Simulation summary

the reaction Mo(acac)* + H* → Mo* + Hacac* on Mo(110) (Hacac: acetylacetone (enol), acac: acetylacetonate) was studied in r2SCAN+rVV10//rev-vdW-DF2 (remark: the same calculation in rev-vdW-DF2 missed its lab check; the barrier may be far too high, as the path may not begin at the reactant's lowest pose; only an estimate, as no saddle converged), where its activation energy relative to the separately adsorbed reactants equals 1.50 eV.

Within rev-vdW-DF2, the C$_{2}$H$_{2}$* + O* → CHC* + OH* step on the (110) surface of W (remark: this method missed its lab check) is found to have an activation energy relative to the separately adsorbed reactants of 1.89 eV.

Within r2SCAN+rVV10//rev-vdW-DF2, Ir(acac)3 + O → Ir(CH$_{3}$C(O)CC(CH$_{3}$)O)(acac)2 + OH (reactants and products adsorbed on Ir(211)) (acac: acetylacetonate) (remark: the same calculation in rev-vdW-DF2 missed its lab check) is found to have an activation energy relative to the separately adsorbed reactants of 1.34 eV.

the reaction Ru(tmm)* + O* → Ru(CH2C(CH)CH2)* + OH* on Ru(0001) (tmm: trimethylenemethane) was studied in r2SCAN+rVV10//rev-vdW-DF2 (remark: the same calculation in rev-vdW-DF2 missed its lab check), where its activation energy relative to the separately adsorbed reactants equals 1.66 eV.

the reaction MoO2Br2* + SiH3* → MoO2Br* + SiH3Br* on Si-terminated hexagonal MoSi2(10-11) was studied in r2SCAN+rVV10//rev-vdW-DF2 (remark: the same calculation in rev-vdW-DF2 missed its lab check), where its activation energy relative to the separately adsorbed reactants equals 1.73 eV.

the CH$_{2}$C(O)CHCO* + O* → CHC(O)CHCO* + OH* step on the (0001) surface of Co was studied in RPBE//rev-vdW-DF2, where its activation energy relative to the separately adsorbed reactants equals 1.49 eV.

Within optB88-vdW//rev-vdW-DF2, the conversion of adsorbed Ti(N(CH$_{3}$)$_{2}$)2Cl$_{2}$ and Al(C$_{2}$H$_{5}$)$_{2}$ species into adsorbed Ti(N(CH$_{3}$)$_{2}$)2Cl and Al(C$_{2}$H$_{5}$)$_{2}$Cl species on Al$_{3}$Ti(110) with Al termination (remark: the same calculation in rev-vdW-DF2 missed its lab check) is found to have an activation energy relative to the separately adsorbed reactants of 0.60 eV.

Within r2SCAN+rVV10//rev-vdW-DF2, the reaction dmap* + NH3* → Hdmap* + NH2* on Cu(111) (Hdmap: 1-dimethylamino-2-propanol, dmap: 1-dimethylamino-2-propoxide) (remark: the same calculation in rev-vdW-DF2 missed its lab check) is found to have an activation energy relative to the separately adsorbed reactants of 1.03 eV.

Within rev-vdW-DF2, the reaction Ta(CH3O)3N* + H* → Ta(CH3O)2N* + CH3OH* on N-terminated ε-TaN(10-11) (remark: this method missed its lab check; the saddle is only one stage's, and another may be higher; DFT didn't follow the whole path) is found to have an activation energy relative to the separately adsorbed reactants of 2.11 eV.

the reaction Al(CH$_{3}$)$_{2}$ClF* + RhF$_{5}$* → Rh(CH$_{3}$)F$_{5}$* + Al(CH$_{3}$)ClF* on the Al/Rh-terminated RhAl(110) surface was studied in rev-vdW-DF2 (remark: this method missed its lab check; only an estimate, as no saddle converged; further bonds break past the saddle), where its activation energy relative to the separately adsorbed reactants equals 0.95 eV.

Within optB88-vdW//rev-vdW-DF2, the reaction NH$_{2}$* + O* → NH* + OH* on Al-terminated RuAl(100) (remark: the same calculation in rev-vdW-DF2 missed its lab check; a lower minimum lies just before the saddle) is found to have an activation energy relative to the separately adsorbed reactants of 0.69 eV.

Within r2SCAN+rVV10//rev-vdW-DF2, the CHCHCCHC* + O* → CCHCCHC* + OH* step on the (111) surface of Rh (remark: the same calculation in rev-vdW-DF2 missed its lab check; the slab's lower magnetic state isn't used) is found to have an activation energy relative to the separately adsorbed reactants of 1.81 eV.

the reaction H2* + Cl* → HCl* + H* on Al-terminated θ-CuAl2(001) precovered with 9.6 Cl per nm² (1.46 nm² surface supercell) was studied in r2SCAN+rVV10//rev-vdW-DF2 (remark: the same calculation in rev-vdW-DF2 missed its lab check on clean surfaces' barriers; the surface itself rearranges; an adsorbed state may be short-lived; the layer has a lower arrangement that the search missed; the barrier may be too high, as the path starts above the reactants' lowest state; may include a further rebuilding of the surface), where its activation energy relative to the separately adsorbed reactants equals 1.38 eV.

the step in which adsorbed Ta(CH₃)₃Cl₂ and adsorbed AlCl₃ react to give adsorbed Ta(CH₃)₃Cl and adsorbed AlCl₄ on Al-terminated Al₃Ta(110) was studied in r2SCAN+rVV10//rev-vdW-DF2 (remark: the same calculation in rev-vdW-DF2 missed its lab check; an adsorbed state has a lower form, perhaps behind a barrier; the barrier may be too low, as DFT didn't follow the whole path), where its activation energy relative to the separately adsorbed reactants equals 0.59 eV.

Within RPBE//rev-vdW-DF2, the reaction Ni(CO)4* + O* → Ni(CO)3* + CO2* on Ni(111) (remark: the barrier may be far too high, as the path may not begin at the reactant's lowest pose; only an estimate, as no saddle converged; a reactant or product has no intact minimum) is found to have an activation energy relative to the separately adsorbed reactants of 1.16 eV.

Within RPBE//rev-vdW-DF2, Si* + NbF$_{5}$* → SiF* + NbF$_{4}$* on Si-terminated NbSi$_{2}$(10$\bar{1}$2) is found to have an activation energy relative to the separately adsorbed reactants of 0.64 eV.

the Langmuir–Hinshelwood step H$_{2}$O* + I* → HI* + OH* on the Si termination of RhSi(011) (structure type MnP, lattice constants b < a < c) was studied in r2SCAN+rVV10//rev-vdW-DF2 (remark: the same calculation in rev-vdW-DF2 missed its lab check; a lower minimum lies just before the saddle; the saddle is mainly another motion than the bond's breaking), where its activation energy relative to the separately adsorbed reactants equals 0.50 eV.

Within RPBE//rev-vdW-DF2, the reaction Ta(CH$_{3}$)$_{3}$Cl$_{2}$* + H* → Ta(CH$_{3}$)$_{2}$Cl$_{2}$* + CH$_{4}$* on Si-terminated TaSi$_{2}$(10$\bar{1}$2) is found to have an activation energy relative to the separately adsorbed reactants of 0.67 eV.

Within optB88-vdW//rev-vdW-DF2, the reaction Al(CH3CH(CH2)CH3)3Cl* + NiCl* → Al(CH3CH(CH2)CH3)2Cl* + Ni(CH3CH(CH2)CH3)Cl* on Al/Ni-terminated NiAl(110) (remark: the same calculation in rev-vdW-DF2 missed its lab check; only an estimate, as no saddle converged) is found to have an activation energy relative to the separately adsorbed reactants of 0.28 eV.